Computed values

* tungsten (W) (space group Im-3m), bound vacancy–sulfur pair, S coordinated by 9 W: RPBE on rescaled r²SCAN geometries (remark: not checked against measurements) binding energy Eb between the vacancy and the S interstitial (zero-point vibrations omitted, positive if binding is favourable) 6.61 eV, zero-point-corrected vacancy binding energy E_bind of interstitial S (ZPE from r2SCAN, positive when binding is favorable) 6.66 eV
* HfSiO4 (space group I41/amd), vacancy of O, net spin 1 μB at charge +1 and 0 μB at charge 0: HISS (remark: one charge is never the lowest (negative U); such values missed their lab check) ΔE_rel at q = +1, initial geometry q = 0 1.56 eV, dimensionless Huang–Rhys coupling constant S for the defect relaxing in charge state +1 from its charge 0 geometry 45, effective phonon energy ħΩ in charge state +1, along the +1/0 configuration coordinate 30 meV, ΔE_rel at q = 0, initial geometry q = +1 1.55 eV, dimensionless Huang–Rhys coupling constant S for the defect relaxing in charge state 0 from its charge +1 geometry 42, effective phonon energy ħΩ in charge state 0, along the +1/0 configuration coordinate 32 meV